r2SCAN+rVV10 on rev-vdW-DF2 geometries gives an ordered monolayer of the amine C8H19N (R-NH2 → RNH2*, R = octyl) on bare (0001)-oriented cobalt surface (5.44 molecules/nm², 2 per cell) (remark: not checked against measurements; uncertain by about 0.2 μB) a change in the ferromagnetic slab's spin moment on coating of -0.1 μB per molecule.